DFT results

When carbon interstitial close to the amorphous Al2O3/amorphous InGaZn4O7 interface (0.1 Å into the amorphous Al2O3 from interface 2, bonded to 2 O + 1 Zn at charge +3, bonded to 1 Ga + 1 O + 1 Zn at charge 0) is calculated with TASK (remark: one site in one model; shallow levels aren't counted; includes a wider rearrangement of the stack; a charge that is stable in HSE06 wasn't tried in r2SCAN; the defect moves or rebonds away from this site), the stable charge across the gap of amorphous InGaZn4O7 is 2 e.

When interstitial C near the interface of amorphous HfO2 on amorphous InGaZn4O7 (6.0 Å into the amorphous InGaZn4O7 from interface 2, bonded to 3 O at charge +4) is calculated with r²SCAN (remark: one site in one model; shallow levels aren't counted; includes a wider rearrangement of the stack), the stable charge across the gap of amorphous InGaZn4O7 is 4 e.